r2SCAN, with faces that a learned potential relaxed and DFT didn't predicts that FeC3 (Immm) has a 5 nm particle formation energy from slabs optimized with a machine learning potential rather than DFT of 0.361 eV atom⁻¹.

r2SCAN+rVV10, with faces that a learned potential relaxed and DFT didn't predicts that CsCuS7Te (P21, #4) has a 5 nm particle formation energy from slabs optimized with a machine learning potential rather than DFT of -0.230 eV atom⁻¹.